ScGeSbO6 (P42nm), Mg on Sc's site, in the growth that favours it most by r2SCAN with HSE06 band edges (remark: further charges may be stable) -> midgap formation energy 0.61 eV
Co on AlGaSb2(110) by r²SCAN -> interfacial energy 1.25 J m-2
InAlSeS₂ (Cmc2₁) by r2SCAN+rVV10 -> root-mean-square displacement of selenium atoms along a at 298 K 0.093 angstrom, u_rms(Se) along b at 298 K 0.105 angstrom, rms vibrational amplitude of selenium in the c direction at 298 K 0.107 angstrom, root-mean-square displacement of sulfur atoms along a at 298 K 0.104 angstrom, u_rms(S) along b at 298 K 0.114 angstrom, rms vibrational amplitude of sulfur in the c direction at 298 K 0.095 angstrom
Mn2CoZnN (P4/mmm) by r2SCAN with spin–orbit coupling -> orbital contribution to the Mn magnetic moment with spins oriented along the c axis 0.010 μ_B, m_orb(Mn) for M ∥ a 0.012 μ_B, m_orb(Co) for M ∥ a 0.047 μ_B
film of fcc Pt(100) on sillenite Bi₁₂SiO₂₀(110) by r2SCAN+rVV10 with HSE06 band edges (remark: this method failed a lab check: a barrier's change between two metals on one substrate) -> electron Schottky barrier 1.42 eV
IrPdPt₆ (P4/mmm) by r²SCAN -> magnetic Curie temperature 160 K, Weiss temperature 183 K
NiCo₃As₃S₅ (R3) by r2SCAN with spin–orbit coupling -> m_orb(Ni) for M ∥ a 0.020 μ_B, m_orb(Co) for M ∥ a 0.020 μ_B
frankdicksonite (BaF₂), Mn on the Ba site, at the allowed chemical potentials that minimize its formation energy by r2SCAN with HSE06 band edges -> formation energy E_f of the defect with charge +3 for a Fermi level at the top of the valence band -5.83 eV, formation energy E_f of the defect with charge 0 for a Fermi level at the top of the valence band 1.28 eV
CaYCuTe₂Se (Cmcm) by r2SCAN with spin–orbit coupling (remark: The undoped crystal's own electrons and holes change the coefficient by 10 μV/K or more up to 10¹⁹ per cm³ at 900 K, and the second set's often at heavier doping and lower temperature too. Those values hang on the gap, and on giving electrons and holes the same relaxation time. r2SCAN usually makes a gap too narrow. HSE06 gives these bands a gap of 1.01 eV) -> intrinsic carrier density at 300 K 1.9e+13 cm^-3
BaIr₂B₂ (I4/mmm) by r²SCAN -> Ir NQCC (absolute value) 663 MHz, highest ν_NQR(Ir) 331 MHz
CaSnS2F (P4/nmm) by r2SCAN with spin–orbit coupling (remark: The undoped crystal's own electrons and holes change the coefficient by 10 μV/K or more up to 10²¹ per cm³ at 300 K, up to 10²¹ at 600 K and up to 10²¹ at 900 K, and the second set's often at heavier doping and lower temperature too. Those values, of which some even have their sign reversed, hang on the overlap, and on giving electrons and holes the same relaxation time. r2SCAN can close a real gap) -> Seebeck coefficient along c at zero doping and T = 600 K -3 μV K⁻¹, Seebeck coefficient along c at zero doping and T = 900 K -3 μV K⁻¹
La₃CoBi (Pm3̄m) by r2SCAN+rVV10 -> La-site field-gradient asymmetry parameter 0.00
CoMnTe2 (P-4m2) by r2SCAN with spin–orbit coupling -> μ_orb of Co (spins ∥ [0 1 −0.61]) 0.092 μ_B, μ_orb of Mn (spins ∥ [0 1 −0.61]) 0.051 μ_B, μ_orb of Te (spins ∥ [0 1 −0.61]) 0.007 μ_B, μ_orb of Mn (spins ∥ [032]) 0.043 μ_B, μ_orb of Te (spins ∥ [032]) 0.015 μ_B
LaAuS₂ (Pbcm), 197Au nuclear gamma resonance (NGR) spectrum by r²SCAN -> nuclear quadrupole splitting of Au 4.88 mm/s, EFG Vzz (Au) 41.9 ×10²¹ V/m², Au-site field-gradient asymmetry parameter 0.79
Ca₂IrCuAl (Imm2) by r²SCAN -> EFG Vzz (Ir) -22.2 ×10²¹ V/m², Ir-site field-gradient asymmetry parameter 0.66
Ce₆NbO₁₂ (R3̄) by r2SCAN+U -> centroid of the occupied Ce 4f PDOS (EF = 0) -0.74 eV